Calculated properties

intermetallic TiNi₄Zn₃ (space group Pmma)
functional: r²SCAN
volume-specific absorption cross-section σ_abs/V of a small sphere in H₂O (400–700 nm): 13 μm²/μm³
volume-specific absorption cross-section σ_abs/V of a small sphere in H₂O (700–1350 nm): 5.1 μm²/μm³

Ba₅HfN₄F₂ (space group Amm2)
functional: r2SCAN + SOC
valence-band spin splitting Δv: 6 meV
spin-splitting energy ΔE (CB): 0.00 meV

C₂₂H₃₀N₄O₁₂Zn₃ (space group P1̄)
functional: r2SCAN+rVV10
hole effective mass along a: 2.9 m₀

intermetallic Hf₆NiRh₅ (space group Immm)
functional: r²SCAN
N(EF) including spin-orbit coupling: 0.64 per eV per atom
spin-orbit-corrected cohesive energy E_coh: 6.39 eV per atom

intermetallic RuZn₂Ga (space group P2₁/m)
functional: r²SCAN
mean ε2 over 800–2500 nm (interband only, no Drude term): 18

La₂Ni₄GeP₃ (space group P4̄m2)
functional: r²SCAN
interband contribution to ε2 at 3 eV: 12
interband contribution to ε2 at 5 eV: 9.6

cerium manganese chromium oxide CeMn₃Cr₄O₁₂ (space group Im3̄)
functional: r2SCAN+U
G-modulus: 115 GPa
Young's modulus: 293 GPa
Poisson's ratio (μ): 0.28
density: 5.75 g/cc
bulk modulus of elasticity: 219 GPa
universal anisotropic index: 0.06

KBaYSi₂O₇ (space group P2₁/c)
functional: r²SCAN
energy separation ΔE to the next valence band: 0.00 eV